Computed values

With r²SCAN, we obtain for an In atom (with a share of the trapped electrons; neighbours O at 2.07, 2.11 and 2.16 Å; nearest metal In at 2.80 Å; 1.76 Å from the defect) at an O vacancy (charge 0; the missing O was bonded to 4 In; nearest metals In at 1.8 Å, In at 2.0 Å, In at 2.6 Å, In at 3.0 Å and In at 3.7 Å) in a-In2O3 (remark: a learned potential made the glass; it may ionize in a larger cell) an additional s electron count in the atom's sphere compared with its defect-free value of 0.11.
With r²SCAN, we obtain for a Ga atom (with a share of the trapped electrons; neighbours O at 1.86, 1.89 and 1.91 Å; nearest metal Ga at 2.50 Å; 1.34 Å from the defect) at an O vacancy (charge 0; the missing O was bonded to 2 Ga and 1 Zn; nearest metals Ga at 1.3 Å, Ga at 1.7 Å, Zn at 2.3 Å, Ga at 3.1 Å and Zn at 3.1 Å) in amorphous In-Ga-Zn oxide (In:Ga:Zn = 1:3:6) (remark: a learned potential made the glass) an additional s electron count in the atom's sphere compared with its defect-free value of 0.10.
With r²SCAN, we obtain for an In atom (with a share of the trapped electrons; neighbours O at 2.13, 2.21, 2.29 and 2.36 Å; nearest metal Zn at 2.83 Å; 1.67 Å from the defect) at an O vacancy (charge 0; the missing O was bonded to 2 In and 1 Zn; nearest metals Zn at 1.7 Å, In at 1.7 Å, In at 2.1 Å, In at 3.2 Å and In at 3.4 Å) in amorphous ternary oxide containing indium and zinc in a mole ratio of 1 to 1 (remark: a learned potential made the glass) an additional s electron count in the atom's sphere compared with its defect-free value of 0.12.
Calculations on a Ga atom (with a share of the trapped electrons; neighbours O at 1.90, 1.90 and 1.91 Å; nearest metal Zn at 2.49 Å; 1.42 Å from the defect) at an O vacancy (charge 0; the missing O was bonded to 2 Ga and 2 Zn; nearest metals Ga at 1.4 Å, Zn at 1.6 Å, Zn at 2.3 Å, Ga at 2.4 Å and Zn at 3.5 Å) in a-InGaZnO4 with r²SCAN (remark: a learned potential made the glass) yield an additional s electron count in the atom's sphere compared with its defect-free value of 0.08.
With r²SCAN, we obtain for an In atom (with a share of the trapped electrons; neighbours O at 2.11, 2.20, 2.28 and 2.28 Å; nearest metal In at 2.91 Å; 2.24 Å from the defect) at an O vacancy (charge 0; the missing O was bonded to 4 In; nearest metals In at 1.9 Å, In at 2.2 Å, In at 2.6 Å, In at 2.7 Å and Zn at 3.2 Å) in amorphous In-Ga-Zn oxide (In:Ga:Zn = 2:1:1) (remark: a learned potential made the glass) an additional s electron count in the atom's sphere compared with its defect-free value of 0.14.
With r²SCAN, we obtain for a Ga atom (with a share of the trapped electrons; neighbours O at 1.95, 1.97, 1.98 and 2.21 Å; nearest metal Ga at 2.51 Å; 3.36 Å from the defect) at interstitial H (charge -1; as a hydroxyl; nearest metals Ga at 2.4 Å, Ga at 2.6 Å, Ga at 2.7 Å, Ga at 2.8 Å and Ga at 2.9 Å) in a-Ga2O3 (remark: a learned potential made the glass; metals trap two of the electrons, and in HSE06 such forms are almost never as stable as charge +1; includes a lasting rearrangement of the glass) an additional s electron count in the atom's sphere compared with its defect-free value of 0.09.
Calculations on a Ga atom (with a share of the trapped electrons; neighbours O at 1.88, 1.96 and 2.00 Å; nearest metal In at 2.77 Å; 4.32 Å from the defect) at an O vacancy holding one H (charge -1; as H on metal; the missing O was bonded to 1 In and 2 Zn; nearest metals Zn at 1.9 Å, Zn at 1.9 Å, In at 2.5 Å, Zn at 3.0 Å and Ga at 3.1 Å) in amorphous phase of In-Ga-Zn-O with 1:1:4 cation stoichiometry with r²SCAN (remark: a learned potential made the glass; metals trap two of the electrons, and in HSE06 such forms are almost never as stable as charge +1; includes a lasting rearrangement of the glass) yield an additional s electron count in the atom's sphere compared with its defect-free value of 0.10.
Calculations on a Zn atom (with a share of the trapped electrons; neighbours O at 1.93, 2.13 and 2.35 Å; nearest metal In at 2.79 Å; 1.62 Å from the defect) at an O vacancy (charge 0; the missing O was bonded to 3 In and 1 Zn; nearest metals Zn at 1.6 Å, In at 2.0 Å, In at 2.2 Å, In at 2.4 Å and In at 3.6 Å) in amorphous phase of In-Ga-Zn-O with 5:1:3 cation stoichiometry with r²SCAN (remark: a learned potential made the glass; it may ionize in a larger cell) yield an additional s electron count in the atom's sphere compared with its defect-free value of 0.05.
Calculations on an In atom (with a share of the trapped electrons; neighbours O at 2.16, 2.17, 2.23, 2.28 and 2.31 Å; nearest metal Ga at 2.87 Å; 2.14 Å from the defect) at an O vacancy (charge 0; the missing O was bonded to 2 In, 1 Ga and 1 Zn; nearest metals Ga at 1.7 Å, In at 2.1 Å, In at 2.4 Å, Zn at 2.7 Å and Zn at 2.9 Å) in amorphous phase of In-Ga-Zn-O with 2:1:3 cation stoichiometry with r²SCAN (remark: a learned potential made the glass; it may ionize in a larger cell) yield an additional s electron count in the atom's sphere compared with its defect-free value of 0.07.
With r²SCAN, we obtain for an In atom (with a share of the trapped electrons; neighbours O at 2.13, 2.14, 2.35 and 2.55 Å; nearest metal In at 2.91 Å; 5.1 Å from the defect) at an O vacancy holding one H (charge -1; as H on metal; the missing O was bonded to 4 In; nearest metals In at 2.2 Å, In at 2.2 Å, In at 2.2 Å, In at 2.3 Å and In at 3.6 Å) in amorphous In-Ga-Zn oxide (In:Ga:Zn = 10:1:1) (remark: a learned potential made the glass; it may ionize in a larger cell; metals trap two of the electrons, and in HSE06 such forms are almost never as stable as charge +1) an additional s electron count in the atom's sphere compared with its defect-free value of 0.20.
Calculations on a Ga atom (with a share of the trapped electrons; neighbours O at 1.91, 1.92 and 1.95 Å; nearest metal Zn at 2.37 Å; 2.94 Å from the defect) at interstitial H (charge -1; as a hydroxyl; nearest metals Ga at 2.3 Å, Zn at 2.5 Å, Ga at 2.8 Å, Zn at 2.8 Å and Ga at 2.9 Å) in amorphous phase of In-Ga-Zn-O with 1:3:2 cation stoichiometry with r²SCAN (remark: a learned potential made the glass; metals trap two of the electrons, and in HSE06 such forms are almost never as stable as charge +1) yield an additional s electron count in the atom's sphere compared with its defect-free value of 0.16.
Calculations on an In atom (with a share of the trapped electrons; neighbours O at 2.07, 2.12, 2.15 and 2.21 Å; nearest metal Zn at 2.84 Å; 2.03 Å from the defect) at an O vacancy (charge 0; the missing O was bonded to 2 In and 2 Zn; nearest metals Zn at 1.6 Å, In at 2.0 Å, Zn at 2.2 Å, In at 2.6 Å and Zn at 2.7 Å) in amorphous In-Zn oxide (In:Zn = 1:3) with r²SCAN (remark: a learned potential made the glass; it may ionize in a larger cell) yield an additional s electron count in the atom's sphere compared with its defect-free value of 0.06.
With r²SCAN, we obtain for an In atom (with a share of the trapped electrons; neighbours O at 2.11 and 2.18 Å; nearest metal In at 2.83 Å; 1.76 Å from the defect) at an O vacancy holding one H (charge -1; as H on metal; the missing O was bonded to 2 In and 1 Ga; nearest metals In at 1.8 Å, In at 2.1 Å, Ga at 2.1 Å, In at 3.7 Å and Ga at 3.7 Å) in amorphous ternary oxide containing indium and gallium in a mole ratio of 1 to 1 (remark: a learned potential made the glass; metals trap two of the electrons, and in HSE06 such forms are almost never as stable as charge +1) an additional s electron count in the atom's sphere compared with its defect-free value of 0.32.
With r²SCAN, we obtain for an In atom (with a share of the trapped electrons; neighbours O at 2.10, 2.15, 2.25 and 2.27 Å; nearest metal Ga at 2.60 Å; 4.53 Å from the defect) at interstitial H (charge -1; as a hydroxyl; nearest metals Ga at 2.4 Å, In at 2.7 Å, In at 2.8 Å, In at 2.8 Å and In at 3.2 Å) in amorphous ternary oxide containing indium and gallium in a mole ratio of 2 to 1 (remark: a learned potential made the glass; it may ionize in a larger cell; metals trap two of the electrons, and in HSE06 such forms are almost never as stable as charge +1) an additional s electron count in the atom's sphere compared with its defect-free value of 0.10.
With r²SCAN, we obtain for a Zn atom (with a share of the trapped electrons; neighbours O at 1.94, 1.99 and 2.03 Å; nearest metal In at 2.56 Å; 1.8 Å from the defect) at an O vacancy (charge 0; the missing O was bonded to 2 In and 2 Zn; nearest metals Zn at 1.8 Å, In at 1.9 Å, Zn at 2.2 Å, In at 2.5 Å and In at 2.9 Å) in amorphous phase of In-Ga-Zn-O with 2:1:2 cation stoichiometry (remark: a learned potential made the glass; it may ionize in a larger cell) an additional s electron count in the atom's sphere compared with its defect-free value of 0.05.
Calculations on an In atom (with a share of the trapped electrons; neighbours O at 2.10, 2.14, 2.39 and 2.49 Å; nearest metal Ga at 2.75 Å; 1.9 Å from the defect) at an O vacancy (charge 0; the missing O was bonded to 2 In and 1 Ga; nearest metals Ga at 1.6 Å, In at 1.9 Å, In at 2.4 Å, Ga at 3.0 Å and Ga at 3.4 Å) in amorphous ternary oxide containing indium and gallium in a mole ratio of 1 to 2 with r²SCAN (remark: a learned potential made the glass) yield an additional s electron count in the atom's sphere compared with its defect-free value of 0.10.